Relaxed structures from a DFT study of adsorbed atomic N on the (110) surface of W (Im-3m); unreconstructed, with the step along [1-11], on the vicinal (5 4 -1) surface with terraces 11.6 Å wide, one N per 8.2 Å of step

They can include metastable forms, forms that only their symmetry keeps from distorting, and reference structures, such as a clean host or a free molecule. Many lattices were held, and may come from another functional.

A slab (1 N and 69 W atoms), relaxed in PBEsol with the first 33 atoms held:
70
Lattice="8.2008 0 0 0 11.8105 0 0 0 24.7" pbc="T T F"
W 0.911 7.592 5.492
W 3.645 7.592 5.492
W 6.378 7.592 5.492
W 1.822 10.123 5.979
W 4.556 10.123 5.979
W 7.29 10.123 5.979
W 0 0.844 6.466
W 2.734 0.844 6.466
W 5.467 0.844 6.466
W 0.911 3.374 6.954
W 3.645 3.374 6.954
W 6.378 3.374 6.954
W 1.822 5.905 7.441
W 4.556 5.905 7.441
W 7.29 5.905 7.441
W 0 8.436 7.928
W 2.734 8.436 7.928
W 5.467 8.436 7.928
W 0.911 10.967 8.415
W 3.645 10.967 8.415
W 6.378 10.967 8.415
W 1.822 1.687 8.902
W 4.556 1.687 8.902
W 7.29 1.687 8.902
W 0 4.218 9.389
W 2.734 4.218 9.389
W 5.467 4.218 9.389
W 0.911 6.749 9.876
W 3.645 6.749 9.876
W 6.378 6.749 9.876
W 1.822 9.28 10.363
W 4.556 9.28 10.363
W 7.29 9.28 10.363
W 0.003 -0.001 10.84
W 5.472 -0.001 10.841
W 2.737 11.808 10.843
W 0.901 2.539 11.316
W 3.636 2.54 11.315
W 6.369 2.538 11.312
W 1.784 5.081 11.842
W 4.517 5.084 11.841
W 7.264 5.082 11.846
W 2.699 7.595 12.338
W 5.433 7.608 12.335
W 8.162 7.603 12.329
W 0.893 10.13 12.8
W 3.636 10.124 12.789
W 6.355 10.125 12.777
W 1.826 0.837 13.264
W 4.556 0.838 13.27
W 7.291 0.832 13.271
W 5.445 3.356 13.745
W 2.704 3.379 13.752
W 8.175 3.357 13.755
W 3.615 5.923 14.297
W 6.306 5.884 14.286
W 0.864 5.947 14.399
W 4.576 8.447 14.689
W 7.305 8.412 14.743
W 1.907 8.522 14.715
W 5.454 10.961 15.147
W 8.192 11.004 15.139
W 2.731 11.007 15.172
W 0.949 1.661 15.622
W 3.677 1.668 15.623
W 6.403 1.65 15.622
N 0.536 7.462 15.694
W 1.853 4.081 16.041
W 4.596 4.112 16.021
W 7.31 4.081 16.032

A slab (1 N and 69 W atoms), relaxed in PBEsol with the first 33 atoms held:
70
Lattice="8.2008 0 0 0 11.8105 0 0 0 24.7" pbc="T T F"
W 0.911 7.592 5.492
W 3.645 7.592 5.492
W 6.378 7.592 5.492
W 1.822 10.123 5.979
W 4.556 10.123 5.979
W 7.29 10.123 5.979
W 0 0.844 6.466
W 2.734 0.844 6.466
W 5.467 0.844 6.466
W 0.911 3.374 6.954
W 3.645 3.374 6.954
W 6.378 3.374 6.954
W 1.822 5.905 7.441
W 4.556 5.905 7.441
W 7.29 5.905 7.441
W 0 8.436 7.928
W 2.734 8.436 7.928
W 5.467 8.436 7.928
W 0.911 10.967 8.415
W 3.645 10.967 8.415
W 6.378 10.967 8.415
W 1.822 1.687 8.902
W 4.556 1.687 8.902
W 7.29 1.687 8.902
W 0 4.218 9.389
W 2.734 4.218 9.389
W 5.467 4.218 9.389
W 0.911 6.749 9.876
W 3.645 6.749 9.876
W 6.378 6.749 9.876
W 1.822 9.28 10.363
W 4.556 9.28 10.363
W 7.29 9.28 10.363
W 8.199 -0.001 10.846
W 2.729 11.808 10.844
W 5.463 11.809 10.848
W 0.903 2.535 11.323
W 3.638 2.537 11.317
W 6.374 2.54 11.319
W 1.793 5.082 11.842
W 4.523 5.077 11.839
W 7.256 5.078 11.837
W 2.702 7.597 12.328
W 5.43 7.596 12.329
W 8.169 7.592 12.325
W 0.898 10.12 12.796
W 3.634 10.12 12.801
W 6.37 10.118 12.801
W 1.829 0.835 13.287
W 4.573 0.832 13.252
W 7.294 0.84 13.278
W 2.732 3.368 13.76
W 5.46 3.365 13.755
W 8.2 3.381 13.767
W 0.888 5.948 14.297
W 3.614 5.929 14.304
W 6.353 5.925 14.301
W 1.82 8.441 14.677
W 4.565 8.45 14.673
W 7.297 8.442 14.676
W 2.714 10.974 15.137
W 5.453 10.993 15.155
W 8.181 10.963 15.17
W 6.396 1.665 15.627
W 0.874 1.615 15.671
W 3.661 1.675 15.677
W 4.673 4.187 16.019
W 7.368 4.157 16.017
W 1.92 4.128 16.104
N 2.294 2.385 16.936

A slab (1 N and 69 W atoms), relaxed in PBEsol with the first 33 atoms held:
70
Lattice="8.2008 0 0 0 11.8105 0 0 0 24.7" pbc="T T F"
W 0.911 7.592 5.492
W 3.645 7.592 5.492
W 6.378 7.592 5.492
W 1.822 10.123 5.979
W 4.556 10.123 5.979
W 7.29 10.123 5.979
W 0 0.844 6.466
W 2.734 0.844 6.466
W 5.467 0.844 6.466
W 0.911 3.374 6.954
W 3.645 3.374 6.954
W 6.378 3.374 6.954
W 1.822 5.905 7.441
W 4.556 5.905 7.441
W 7.29 5.905 7.441
W 0 8.436 7.928
W 2.734 8.436 7.928
W 5.467 8.436 7.928
W 0.911 10.967 8.415
W 3.645 10.967 8.415
W 6.378 10.967 8.415
W 1.822 1.687 8.902
W 4.556 1.687 8.902
W 7.29 1.687 8.902
W 0 4.218 9.389
W 2.734 4.218 9.389
W 5.467 4.218 9.389
W 0.911 6.749 9.876
W 3.645 6.749 9.876
W 6.378 6.749 9.876
W 1.822 9.28 10.363
W 4.556 9.28 10.363
W 7.29 9.28 10.363
W 2.731 0.002 10.848
W 5.465 0 10.845
W 8.197 11.807 10.842
W 0.901 2.535 11.317
W 3.633 2.541 11.318
W 6.369 2.534 11.319
W 1.789 5.084 11.849
W 4.525 5.081 11.836
W 7.255 5.082 11.841
W 2.694 7.596 12.326
W 5.433 7.597 12.322
W 8.162 7.593 12.328
W 0.896 10.119 12.799
W 3.631 10.121 12.801
W 6.365 10.116 12.799
W 1.814 0.824 13.262
W 4.553 0.833 13.273
W 7.294 0.828 13.276
W 5.457 3.38 13.743
W 8.196 3.36 13.748
W 2.735 3.366 13.75
W 0.881 5.921 14.322
W 3.614 5.936 14.305
W 6.342 5.931 14.308
W 1.824 8.448 14.676
W 4.561 8.45 14.675
W 7.288 8.447 14.676
W 2.696 10.982 15.158
W 5.438 10.954 15.172
W 8.176 10.971 15.171
W 6.343 1.612 15.593
W 3.662 1.673 15.594
W 0.915 1.692 15.69
W 4.647 4.136 16.037
W 7.327 4.049 16.051
W 2.026 4.217 16.07
N 0.621 3.203 17.031

A slab (1 N and 69 W atoms), relaxed in PBEsol with the first 33 atoms held:
70
Lattice="8.2008 0 0 0 11.8105 0 0 0 24.7" pbc="T T F"
W 0.911 7.592 5.492
W 3.645 7.592 5.492
W 6.378 7.592 5.492
W 1.822 10.123 5.979
W 4.556 10.123 5.979
W 7.29 10.123 5.979
W 0 0.844 6.466
W 2.734 0.844 6.466
W 5.467 0.844 6.466
W 0.911 3.374 6.954
W 3.645 3.374 6.954
W 6.378 3.374 6.954
W 1.822 5.905 7.441
W 4.556 5.905 7.441
W 7.29 5.905 7.441
W 0 8.436 7.928
W 2.734 8.436 7.928
W 5.467 8.436 7.928
W 0.911 10.967 8.415
W 3.645 10.967 8.415
W 6.378 10.967 8.415
W 1.822 1.687 8.902
W 4.556 1.687 8.902
W 7.29 1.687 8.902
W 0 4.218 9.389
W 2.734 4.218 9.389
W 5.467 4.218 9.389
W 0.911 6.749 9.876
W 3.645 6.749 9.876
W 6.378 6.749 9.876
W 1.822 9.28 10.363
W 4.556 9.28 10.363
W 7.29 9.28 10.363
W 0.003 11.803 10.849
W 2.736 11.806 10.852
W 5.465 11.803 10.85
W 0.906 2.529 11.321
W 3.636 2.536 11.324
W 6.371 2.528 11.318
W 1.799 5.073 11.83
W 4.529 5.079 11.837
W 7.249 5.069 11.827
W 2.692 7.598 12.338
W 5.431 7.596 12.315
W 8.17 7.615 12.322
W 0.912 10.124 12.801
W 3.624 10.113 12.82
W 6.376 10.117 12.803
W 1.832 0.837 13.291
W 4.558 0.831 13.283
W 7.293 0.821 13.28
W 8.196 3.346 13.761
W 2.728 3.39 13.769
W 5.461 3.362 13.751
W 0.785 5.894 14.192
W 3.66 5.944 14.323
W 6.353 5.921 14.305
W 4.614 8.479 14.66
W 7.299 8.461 14.664
W 1.859 8.308 14.811
W 0.032 10.962 15.17
W 2.743 10.953 15.169
W 5.476 10.986 15.178
W 6.406 1.638 15.623
W 0.954 1.673 15.634
W 3.667 1.673 15.638
N 2.099 6.441 15.706
W 4.669 4.09 16.039
W 7.345 4.102 16.025
W 1.921 4.359 16.019

A slab (1 N and 69 W atoms), relaxed in PBEsol with the first 33 atoms held:
70
Lattice="8.2008 0 0 0 11.8105 0 0 0 24.7" pbc="T T F"
W 0.911 7.592 5.492
W 3.645 7.592 5.492
W 6.378 7.592 5.492
W 1.822 10.123 5.979
W 4.556 10.123 5.979
W 7.29 10.123 5.979
W 0 0.844 6.466
W 2.734 0.844 6.466
W 5.467 0.844 6.466
W 0.911 3.374 6.954
W 3.645 3.374 6.954
W 6.378 3.374 6.954
W 1.822 5.905 7.441
W 4.556 5.905 7.441
W 7.29 5.905 7.441
W 0 8.436 7.928
W 2.734 8.436 7.928
W 5.467 8.436 7.928
W 0.911 10.967 8.415
W 3.645 10.967 8.415
W 6.378 10.967 8.415
W 1.822 1.687 8.902
W 4.556 1.687 8.902
W 7.29 1.687 8.902
W 0 4.218 9.389
W 2.734 4.218 9.389
W 5.467 4.218 9.389
W 0.911 6.749 9.876
W 3.645 6.749 9.876
W 6.378 6.749 9.876
W 1.822 9.28 10.363
W 4.556 9.28 10.363
W 7.29 9.28 10.363
W 0 0.006 10.842
W 2.731 0.001 10.841
W 5.466 0.005 10.843
W 0.902 2.545 11.316
W 3.635 2.54 11.32
W 6.368 2.544 11.319
W 4.519 5.089 11.843
W 7.265 5.091 11.845
W 1.782 5.091 11.854
W 2.683 7.594 12.33
W 5.419 7.609 12.316
W 8.157 7.61 12.318
W 0.897 10.13 12.794
W 3.632 10.127 12.793
W 6.368 10.124 12.792
W 1.824 0.844 13.275
W 4.559 0.833 13.264
W 7.287 0.844 13.275
W 2.743 3.376 13.741
W 5.461 3.371 13.758
W 8.195 3.374 13.752
W 3.618 5.912 14.314
W 6.32 5.95 14.268
W 0.875 5.959 14.427
W 1.813 8.478 14.664
W 4.547 8.462 14.665
W 7.271 8.469 14.657
W 2.717 10.994 15.164
W 5.461 10.99 15.161
W 8.179 10.983 15.16
W 0.936 1.664 15.623
W 3.667 1.656 15.624
W 6.388 1.652 15.634
W 7.322 4.181 16.008
W 2.042 4.042 16.137
W 4.658 4.12 16.065
N 0.648 5.362 16.417

A slab (1 N and 69 W atoms), relaxed in PBEsol with the first 33 atoms held:
70
Lattice="8.2008 0 0 0 11.8105 0 0 0 24.7" pbc="T T F"
W 0.911 7.592 5.492
W 3.645 7.592 5.492
W 6.378 7.592 5.492
W 1.822 10.123 5.979
W 4.556 10.123 5.979
W 7.29 10.123 5.979
W 0 0.844 6.466
W 2.734 0.844 6.466
W 5.467 0.844 6.466
W 0.911 3.374 6.954
W 3.645 3.374 6.954
W 6.378 3.374 6.954
W 1.822 5.905 7.441
W 4.556 5.905 7.441
W 7.29 5.905 7.441
W 0 8.436 7.928
W 2.734 8.436 7.928
W 5.467 8.436 7.928
W 0.911 10.967 8.415
W 3.645 10.967 8.415
W 6.378 10.967 8.415
W 1.822 1.687 8.902
W 4.556 1.687 8.902
W 7.29 1.687 8.902
W 0 4.218 9.389
W 2.734 4.218 9.389
W 5.467 4.218 9.389
W 0.911 6.749 9.876
W 3.645 6.749 9.876
W 6.378 6.749 9.876
W 1.822 9.28 10.363
W 4.556 9.28 10.363
W 7.29 9.28 10.363
W 0 0.005 10.843
W 2.734 0.003 10.845
W 5.467 0.002 10.842
W 0.901 2.543 11.328
W 3.63 2.543 11.324
W 6.365 2.544 11.325
W 1.793 5.079 11.847
W 4.529 5.088 11.845
W 7.267 5.089 11.845
W 2.7 7.597 12.324
W 5.435 7.6 12.323
W 8.169 7.603 12.322
W 0.907 10.122 12.794
W 3.639 10.124 12.796
W 6.373 10.131 12.798
W 1.82 0.843 13.272
W 4.557 0.836 13.278
W 7.297 0.835 13.273
W 5.493 3.364 13.714
W 0.001 3.382 13.771
W 2.742 3.378 13.777
W 0.886 5.928 14.316
W 3.628 5.92 14.279
W 6.354 5.912 14.307
W 4.568 8.45 14.661
W 1.833 8.454 14.67
W 7.302 8.455 14.669
W 2.72 10.969 15.16
W 5.458 10.982 15.16
W 8.198 10.971 15.167
W 0.918 1.647 15.623
W 3.665 1.661 15.592
W 6.399 1.684 15.607
W 1.815 4.146 16.146
W 4.618 4.148 16.106
W 7.315 4.134 16.063
N 3.232 4.598 17.315

A slab (1 N and 69 W atoms), relaxed in PBEsol with the first 33 atoms held:
70
Lattice="8.2008 0 0 0 11.8105 0 0 0 24.7" pbc="T T F"
W 0.911 7.592 5.492
W 3.645 7.592 5.492
W 6.378 7.592 5.492
W 1.822 10.123 5.979
W 4.556 10.123 5.979
W 7.29 10.123 5.979
W 0 0.844 6.466
W 2.734 0.844 6.466
W 5.467 0.844 6.466
W 0.911 3.374 6.954
W 3.645 3.374 6.954
W 6.378 3.374 6.954
W 1.822 5.905 7.441
W 4.556 5.905 7.441
W 7.29 5.905 7.441
W 0 8.436 7.928
W 2.734 8.436 7.928
W 5.467 8.436 7.928
W 0.911 10.967 8.415
W 3.645 10.967 8.415
W 6.378 10.967 8.415
W 1.822 1.687 8.902
W 4.556 1.687 8.902
W 7.29 1.687 8.902
W 0 4.218 9.389
W 2.734 4.218 9.389
W 5.467 4.218 9.389
W 0.911 6.749 9.876
W 3.645 6.749 9.876
W 6.378 6.749 9.876
W 1.822 9.28 10.363
W 4.556 9.28 10.363
W 7.29 9.28 10.363
W 8.198 0.002 10.84
W 2.734 11.807 10.848
W 5.461 11.805 10.843
W 0.904 2.539 11.315
W 3.635 2.535 11.319
W 6.369 2.535 11.316
W 1.789 5.079 11.84
W 4.527 5.079 11.844
W 7.257 5.083 11.842
W 2.708 7.586 12.302
W 5.438 7.601 12.327
W 8.174 7.6 12.335
W 0.897 10.125 12.79
W 3.625 10.112 12.807
W 6.371 10.127 12.808
W 1.813 0.836 13.284
W 4.546 0.831 13.279
W 7.271 0.854 13.254
W 2.718 3.375 13.757
W 5.446 3.374 13.759
W 8.181 3.371 13.754
W 0.89 5.921 14.296
W 3.616 5.932 14.289
W 6.361 5.925 14.307
W 1.82 8.439 14.729
W 7.262 8.418 14.68
W 4.56 8.456 14.664
W 2.734 10.983 15.217
W 5.441 10.982 15.17
W 8.186 10.972 15.222
W 6.397 1.645 15.607
W 0.945 1.675 15.602
W 3.663 1.656 15.631
W 1.887 4.142 16.027
W 4.611 4.127 16.028
W 7.339 4.116 16.025
N 1.226 9.736 16.107
